Computed values

pristine β-Si3N4(0001), etch step PF3(g) → F (on 1 Si) + PF2 (on 1 N and 1 Si) (PF3 breaking its P-F bond), 1.50 nm² surface cell | r²SCAN+rVV10 (remark: not checked against measurements; the surface is metastable, as it has a lower form) | relative energy of the product (separated reactants = 0) -4.72 eV
reaction Ni(dmap)* → Ni* + dmap* on Al/Ni-terminated NiAl(110) precovered with 5.3 Al(CH3) per nm², 0.94 nm² cell, dmap: 1-dimethylamino-2-propoxide | RPBE//rev-vdW-DF2 (remark: this method puts whole depositions too far uphill; an adsorbed state may be short-lived) | ΔE_rxn (species adsorbed separately) -1.14 eV